First-principles data

| formula | space group | functional | remark | energy of mixing from Cs2PbBr3I and Cs2PbCl3I in the I4mm structure [meV/atom] |
|---|---|---|---|---|
| Br$_2$ClCs$_2$IPb | I4mm, No. 107 | hybrid DFT (HSE06) | doubtful: it includes the strain energy of another functional's geometry | 11.20 |